Computed values

In substituting for P near the interface between Al₂O₃ and In-terminated InP(001), 4.7 Å into the InP from interface 2, the lower cation-terminated (001) face of InP against Al2O3, at a site bonded to 4 In
functional: DFT (r2SCAN)
remark: one site in one model; a metastable level in HSE06; the same calculation in HSE06 missed its lab check
Fermi level position above the InP VBM where the stable charge state changes between +2 and +1: 0.18 eV
Fermi level position above the InP VBM where the stable charge state changes between +1 and 0: 0.30 eV